Crystal & Space group & Method & Remark & Mixing energy relative to TlInCl$_3$ and TlInBr$_3$ in the R3 structure [meV atom⁻¹] \\
\hline
TlInBr2Cl & P1 & LDA & doubtful: it includes the strain energy of another functional's geometry & 0.767 \\